First-principles data

GeSiO₄ (space group No. 82), -1.2% biaxial strain in the (110) plane by DFT-PBE => calculated bandgap 5.30 eV
HfPtTe₄ (space group No. 10) by r2SCAN+D3(BJ) => lattice parameter a 6.442 Å, unit-cell parameter b 4.005 Å, length of lattice vector c 6.742 Å, density 8.439 g/cc, nearest-neighbor distance averaged over all atoms 2.755 Å, lattice angle β of the conventional cell 91.36 degrees
W2TiGeSi5 (space group I4mm) by DFT (LDA) => DOS within ~0.2 eV of EF 0.238 states/eV per atom
Sc₄AlN₅ (space group No. 166) by PET-OMAD-S (machine-learned potential) => elastic stiffness coefficient c44 144.8 GPa, Voigt-Reuss-Hill Poisson ratio ν_VRH 0.203, longitudinal wave speed cL in a polycrystal 9.751 km/s, polycrystalline transverse sound velocity 5.953 km/s, Debye temperature from elastic constants 892.2 K